Simulation summary

Formula	Space group	Method	Remark	Magnetic moment per atom [μ_B/atom]
mertieite-II (Pd8Sb3)	-	DFT (r2SCAN)	-	0.0
NiMnAs	F-43m	DFT (r2SCAN)	-	1.3
Ti2CoO5	Cmc21	r2SCAN+U	-	0.0
FeSbS	P21/c	r2SCANh	-	0.0
Bi3Sb	R3m	DFT (r2SCAN)	-	0.0
Sn2AgAs3	Cc	DFT (r2SCAN)	-	0.0
NiCu3Cs2F10	P-1	r2SCAN+U	-	0.1
Zn3Pt4Pr2	Cmce	r2SCAN+rVV10	4f moments left out	0.0
Ga3Ca3N5	P-1	DFT (LDA)	-	0.0
TaNdBa2O6	Fm-3m	DFT (r2SCAN)	4f moments left out	0.0
In2GeSe	P21/m	r2SCAN+rVV10	-	0.0
BeY4I5	C2/m	DFT (r2SCAN)	-	0.0